Simulation summary

[the RPA on formation and cohesion (on r2SCAN's orbitals)] Sr₂TiO₃ (Immm, #71): RPA atomization energy per atom = 5.42 eV/atom
[the RPA on formation and cohesion (on r2SCAN's orbitals)] MnFeCo₂ (P4/mmm, #123): RPA atomization energy per atom = 3.84 eV/atom
[the RPA on formation and cohesion (on r2SCAN's orbitals)] SrMnF₆ (R-3, #148): RPA atomization energy per atom = 4.16 eV/atom
[the RPA on formation and cohesion (on r2SCAN's orbitals)] Ca₂Sn (dicalcium stannide) (Pnma, #62): RPA atomization energy per atom = 2.85 eV/atom